DFT results

[r²SCAN] Ti5Ga2As2 in Cmce: ρλ along the worst axis = 37.1 ×10⁻¹⁶ Ω m²